Task: estimate the LAK ΔSCF on r2SCAN geometries result for an In atom (neighbours O at 1.99, 2.05, 2.09 and 2.11 Å; nearest metal In at 3.21 Å; 3.85 Å from the defect) at interstitial H (charge +1; as a hydroxyl; nearest metals Ga at 2.4 Å, In at 2.7 Å, Ga at 3.3 Å, Zn at 3.5 Å and Ga at 3.7 Å) in underdense amorphous InGaZnO4 of density 4.75 g/cm³ (remark: not checked against measurements; a learned potential made the glass; without the cell's charged background, about 0.2 eV higher per unit of positive charge).
Answer: core-level In 3d binding-energy shift (relative to its element's mean in the defect-free film) 0.21 eV